Simulation summary

BiNa2SbSe4 (space group P2/m) was studied in hybrid DFT (HSE06), where its computed E_g equals 1.27 eV.